Simulation summary

crystal, theory, remark, ΔEf [CH4(g)/SiH4(g)/HCl(g)/H2(g) reference] [eV]
adsorbed SiClCH3 on Si-terminated CoSi2(111), r²SCAN+rVV10//rev-vdW-DF2, the same calculation in rev-vdW-DF2 missed its lab check, -1.70